Ir2S3 (space group Pbcn), (010) surface, 9.0 Å thin film | r2SCAN | surface formation energy: 1.5 J m-2
InAlAsSb (space group Pmmn), (100) surface, 12.5 Å film | GAM (remark: doubtful: it includes the strain energy of another functional's geometry) | surface formation energy: 0.1 J m-2
CrMnIrSi (space group F-43m), (110) surface, 4.1 Å thin film | vdW-DF-cx (remark: doubtful: it includes the strain energy of another functional's geometry) | surface formation energy: 3.0 J m-2
MgVN2 (space group R-3m), (10-10) surface, 5.8 Å film | mBEEF (remark: doubtful: it includes the strain energy of another functional's geometry) | surface formation energy: 2.4 J m-2
KCuFCl2 (space group I4/mcm), (100) surface, 3.5 Å thin film | LDA (remark: doubtful: it includes the strain energy of another functional's geometry) | surface formation energy: 0.4 J m-2
Ta3Ru (space group Fm-3m), (110) surface, 9.0 Å film | HSE06 (remark: doubtful: it includes the strain energy of another functional's geometry) | surface formation energy: 2.8 J m-2
Sc5As4Se (space group Immm), (010) surface, 10.8 Å thin film | MACE-MPA-0 (machine-learned potential) | surface formation energy: 0.7 J m-2
HfTaN (space group P4/nmm), (100) surface, 4.9 Å thin film | vdW-DF-cx (remark: doubtful: it includes the strain energy of another functional's geometry) | surface formation energy: 3.0 J m-2
Sc2SbTe (space group R-3m), (11-20) surface, 8.2 Å thin film | HISS (remark: doubtful: it includes the strain energy of another functional's geometry) | surface formation energy: 0.9 J m-2
LaNiCuGa (space group R3m), (11-20) surface, 6.3 Å thin film | PET-OMat-S (machine-learned potential) | surface formation energy: 1.1 J m-2
Ti5WRu6 (space group Immm), (001) surface, 19.4 Å thin film | r2SCAN+SOC (remark: doubtful: it includes the strain energy of another functional's geometry) | surface formation energy: 2.5 J m-2
Ni2AuSn2 (space group P3m1), (11-20) surface, 8.5 Å thin film | HSE06 (remark: doubtful: it includes the strain energy of another functional's geometry) | surface formation energy: 1.1 J m-2
Sc5Fe (space group C2/m), (100) surface, 15.3 Å thin film | vdW-DF-C09 (remark: doubtful: it includes the strain energy of another functional's geometry) | surface formation energy: 1.4 J m-2
YZrBi (space group I4/mmm), (100) surface, 8.5 Å thin film | HSE03+SOC (remark: doubtful: it includes the strain energy of another functional's geometry) | surface formation energy: 1.3 J m-2
SrLaAgIn (space group F-43m), (110) surface, 8.2 Å thin film | vdW-DF (remark: doubtful: it includes the strain energy of another functional's geometry) | surface formation energy: 0.7 J m-2
MnCo (space group Pmma), (100) surface, 9.7 Å film | CHGNet 0.3.0 (machine-learned potential) | surface formation energy: 1.3 J m-2
LaScNi2Ga2 (space group P-3m1), (11-20) surface, 8.5 Å thin film | PET-OMat-S (machine-learned potential) | surface formation energy: 1.3 J m-2
Pd2AuCu3 (space group P4/mmm), (110) surface, 4.3 Å thin film | PET-OMAD-S (machine-learned potential) | surface formation energy: 1.5 J m-2
MgSc3In2 (space group P4/mmm), (110) surface, 10.0 Å thin film | MACE-MPA-0 (machine-learned potential) | surface formation energy: 1.0 J m-2
Ga3Al2P4Sb (space group Cm), (010) surface, 3.9 Å thin film | r2SCAN+SOC (remark: doubtful: it includes the strain energy of another functional's geometry) | surface formation energy: 0.7 J m-2
Rh2NiAl (space group Fm-3m), (110) surface, 4.2 Å film | HSE06 (remark: doubtful: it includes the strain energy of another functional's geometry) | surface formation energy: 2.0 J m-2
Ca2MgRh2 (space group P4/mbm), (100) surface, 13.9 Å thin film | PBEsol | surface formation energy: 1.2 J m-2
Ba9In4 (space group I4/m), (101) surface, 10.8 Å thin film | LDA (remark: doubtful: it includes the strain energy of another functional's geometry) | surface formation energy: 0.6 J m-2
Sc4GaGeC2 (space group P-6m2), (11-20) surface, 8.2 Å thin film | HSE06 (remark: doubtful: it includes the strain energy of another functional's geometry) | surface formation energy: 1.5 J m-2
CaMn4Ge6 (space group I-42m), (001) surface, 13.1 Å film | PET-OMat-S (machine-learned potential) | surface formation energy: 1.2 J m-2
Ca5Pt2 (space group C2/c), (001) surface, 3.7 Å thin film | r2SCAN+SOC (remark: doubtful: it includes the strain energy of another functional's geometry) | surface formation energy: 0.7 J m-2
Ca2MnBiO6 (space group C2/m), (010) surface, 11.1 Å thin film | MACE-MPA-0 (machine-learned potential) (remark: not the ground state) | surface formation energy: 1.0 J m-2
VNi2Al (space group Fm-3m), (110) surface, 6.1 Å thin film | PBEsol | surface formation energy: 2.2 J m-2
perovskite NaOsO3, (001) surface, 10.6 Å thin film | PBEsol | surface formation energy: 1.2 J m-2
AgS2 (space group Pa-3), (001) surface, 15.3 Å thin film | LDA (remark: doubtful: it includes the strain energy of another functional's geometry) | surface formation energy: 0.5 J m-2
FeCo3Ga2 (space group P4/mmm), (110) surface, 4.0 Å thin film | PET-OMat-S (machine-learned potential) | surface formation energy: 1.6 J m-2
MgSnP (space group P4/nmm), (100) surface, 17.5 Å thin film | LDA (remark: doubtful: it includes the strain energy of another functional's geometry) | surface formation energy: 0.5 J m-2